gas-phase ion-pair dissociation e⁻ + WO2H2 → W(O)H2⁺ + O⁻ + e⁻
functional: r2SCAN-D4//ωB97X-D3(BJ)
remark: not checked against measurements
thermochemical threshold at 0 K: 14.55 eV

SiH$_{3}$⁻ formation from SiH$_{3}$SiH by gas-phase DEA with loss of neutral SiH
functional: B2GP-PLYP-D3(BJ)//ωB97X-D3(BJ)
remark: not checked against measurements
thermochemical threshold at 0 K: 1.32 eV